Calculations on the (001) surface of CdSnO3 (C2/m) (14.1 Å film) with LAK (remark: doubtful: it includes the strain energy of another functional's geometry) yield an E_surf of 1.12 J/m². With DFT (PBEsol), we obtain for the (111) surface of CaCl₂ (Fm3̄m, #225) (3.8 Å thick layer) an E_surf of 0.21 J/m². Calculations on the (101) surface of AuAg (P4/mmm, #123) (11.7 Å thick layer) with PET-OMAD-S (machine-learned potential) yield an E_surf of 0.99 J/m². With DFT (PBEsol), we obtain for the (010) surface of Ni4GeSi (Pmn21) (10.0 Å film) an E_surf of 2.17 J/m². Calculations on the (112̄0) surface of NbTiCN (P3m1, #156) (5.9 Å thick layer) with vdW-DF-cx (remark: doubtful: it includes the strain energy of another functional's geometry) yield an E_surf of 3.00 J/m². Calculations on the (110) surface of B1 GdN (5.2 Å thick layer) with PET-OMat-S (machine-learned potential) yield an E_surf of 1.94 J/m². Calculations on the (110) surface of NbZrHfN₃ (I4mm, #107) (8.9 Å thick layer) with DFT (PBEsol) yield an E_surf of 1.56 J/m². Calculations on the (010) surface of WTaSi₄ (Cmmm, #65) (4.0 Å thick layer) with DFT (PBE) (remark: doubtful: it includes the strain energy of another functional's geometry) yield an E_surf of 2.28 J/m². Calculations on the (10-10) surface of wurtzite InAs (P63mc) (14.9 Å film) with PET-MAD-S 1.6 (machine-learned potential) yield an E_surf of 0.50 J/m². Experimentally, InAs (F-43m) has a surface energy of 0.43 J/m² (single crystal, (110) face, indentation). With PBE+U, we obtain for the (010) surface of monoclinic SnCu₂S₃ (17.1 Å thick layer) (remark: doubtful: it includes the strain energy of another functional's geometry) an E_surf of 0.42 J/m². With PBEsol+D3(BJ), we obtain for the (100) surface of Ag₂IBr (P4/nmm, #129) (8.6 Å thick layer) (remark: doubtful: it includes the strain energy of another functional's geometry) an E_surf of 0.33 J/m². Calculations on the (100) surface of SnSi₂CGe₂ (Imm2, #44) (7.2 Å thick layer) with DFT (PBEsol) yield an E_surf of 0.83 J/m². With MACE-MPA-0 (machine-learned potential), we obtain for the (100) surface of YNi2Si2 (I4/mmm) (5.9 Å film) an E_surf of 1.68 J/m². Calculations on the (10-10) surface of TaGeC2 (P63mc) (5.6 Å film) with DFT-LDA yield an E_surf of 1.87 J/m². Calculations on the (110) surface of bcc Ta (11.6 Å thick layer) with DFT (PBE) (remark: doubtful: it includes the strain energy of another functional's geometry) yield an E_surf of 2.35 J/m². Experimentally, Ta (Im-3m) has a mean surface energy of 2.5 J/m² (solid at melting point). With DFT (PBEsol), we obtain for the (100) surface of orthorhombic NiSi (Pnma, #62) (10.2 Å thick layer) an E_surf of 2.44 J/m². With MACE-MPA-0 (machine-learned potential), we obtain for the (010) surface of WIrO4 (Cmmm) (9.9 Å film) an E_surf of 0.83 J/m². With SevenNet-l3i5 (machine-learned potential), we obtain for the (100) surface of Mn₂ThGe₂ (I4/mmm, #139) (8.0 Å thick layer) an E_surf of 1.41 J/m². Calculations on the (11-20) surface of LaYO3 (P3m1) (7.6 Å film) with DFT (PBE) (remark: doubtful: it includes the strain energy of another functional's geometry) yield an E_surf of 1.04 J/m². Calculations on the (112̄0) surface of GaInPSb (P3m1, #156) (4.3 Å thick layer) with DFT (r2SCAN) (remark: doubtful: it includes the strain energy of another functional's geometry) yield an E_surf of 0.26 J/m². With DFT (PBE), we obtain for the (112̄0) surface of In₂PSb (P3m1, #156) (4.4 Å thick layer) (remark: doubtful: it includes the strain energy of another functional's geometry) an E_surf of 0.29 J/m². With PET-MAD-S 1.6 (machine-learned potential), we obtain for the (100) surface of Cs₂FI (P4/mbm, #127) (17.4 Å thick layer) an E_surf of 0.15 J/m². With DFT (PBE), we obtain for the (100) surface of Bi₃AlGa₂ (I4̄m2, #119) (4.5 Å thick layer) (remark: doubtful: it includes the strain energy of another functional's geometry) an E_surf of 0.27 J/m². With PET-OMAD-S (machine-learned potential), we obtain for the (010) surface of TaLi₂SbN₄ (C2/m, #12) (7.7 Å thick layer) an E_surf of 2.02 J/m². With MACE-MPA-0+D3(BJ) (machine-learned potential), we obtain for the (010) surface of TiHfO₄ (P2/c, #13) (11.2 Å thick layer) (remark: doubtful: this method may have relaxed the cell to another structure than the given one) an E_surf of 0.80 J/m². Calculations on the (112̄0) surface of InScY₂N₄ (R3̄m, #166) (6.7 Å thick layer) with PET-OMAD-S (machine-learned potential) yield an E_surf of 2.01 J/m². With PET-MAD-S 1.6 (machine-learned potential), we obtain for the (112̄0) surface of InAg (P6̄m2, #187) (7.9 Å thick layer) an E_surf of 0.54 J/m². Calculations on the (112̄0) surface of InAlGaN₃ (P3m1, #156) (9.1 Å thick layer) with DFT-LDA (remark: doubtful: it includes the strain energy of another functional's geometry) yield an E_surf of 1.66 J/m². With DFT (PBE), we obtain for the (112̄0) surface of ScKSTe (R3m, #160) (6.1 Å thick layer) an E_surf of 0.43 J/m². With PET-OMAD-S+D3(BJ) (machine-learned potential), we obtain for the (112̄0) surface of Zn₄CdS₄Te (R3m, #160) (4.0 Å thick layer) an E_surf of 0.53 J/m². Calculations on the (11-20) surface of HfSn (R-3m) (6.4 Å film) with PET-MAD-S 1.6 (machine-learned potential) yield an E_surf of 1.32 J/m². With MACE-MPA-0 (machine-learned potential), we obtain for the (110) surface of Zr2OsCu (P4/mmm) (4.6 Å film) an E_surf of 1.54 J/m².